Simulation summary

According to HSE06, GaLi2Pd (F-43m) has a density of states within about 0.2 eV of the Fermi energy of 0.306 states/eV per atom and an average Fermi velocity of 10.33 10⁵ m/s.
At the LDA level, Al3In2P5 (I-4m2) shows a volume of 22 Å3/atom.
At the PBEsol level, HgPb3STe3 (Amm2) shows a formation energy from the elements of -0.3 eV per atom.
At the TASK level, Ga5N4As (Imm2) shows a density of states within about 0.2 eV of the Fermi energy of 0.030 states/eV per atom.
At the PBEsol level, VNbMo6 (P4/mmm) shows a resistivity ρ at 300 K of 6 μΩ cm.
According to r²SCAN+SOC, AgBaCa2 (P4/mmm) has a volume of 38 Å3/atom.
At the LDA level, BiBr6KNa2 (R3) (+1.6% biaxial (0001) strain at constant perpendicular cell length) shows an E(ε) − E(0) of 2.245 meV per atom and a mean in-plane normal stress in the tension-positive convention of 0.691 GPa.
According to N12-SX, Ba2Ra4As3I3 (P-1) (remark: doubtful: it includes the strain energy of another functional's geometry) has a mixing enthalpy with respect to R-3m Ra2AsI and R-3m Ba2AsI of 2.649 meV per atom.
At the HSE06 level, thallium arsenic selenide (R3m) shows a calculated band gap of 1.4 eV. Experiment gives it a band gap of 1.3 eV.
At the PET-OMat-S (machine-learned potential) level, C2N3Zr5 (P-6m2) (remark: without LO-TO splitting) shows a highest Γ-point phonon frequency of 552 1/cm.
At the LDA+SOC level, CuMgPdY (F-43m) shows a density of states within about 0.2 eV of the Fermi energy of 0.627 states/eV per atom and an average Fermi velocity of 5.763 10⁵ m/s.
At the mBEEF level, Au2Nb3 (I4/mmm) shows a density of states within about 0.2 eV of the Fermi energy of 0.649 states/eV per atom.
At the r²SCAN+D3(BJ) level, S3Se3TiV2 (P3m1) shows a lowest optical phonon frequency at Γ (imaginary shown as negative) of 29.27 1/cm.
According to LDA, LaPdGa2Si (I4mm) has a formation energy from the elements of -0.8 eV per atom.
According to PET-OMAD-S (machine-learned potential), C3NbSi2 (I-4m2) has a stiffness matrix element C44 of 54.52 GPa, a Voigt-Reuss-Hill Poisson ratio ν_VRH of 0.339, a polycrystalline longitudinal sound velocity of 8.238 km s⁻¹, a shear sound speed (polycrystalline) of 4.067 km s⁻¹ and a Debye temperature derived from elastic moduli of 601.1 K.
At the PBEsol level, Mg5Zn (P-62m) shows a resistivity ρ at 300 K of 8 μΩ cm.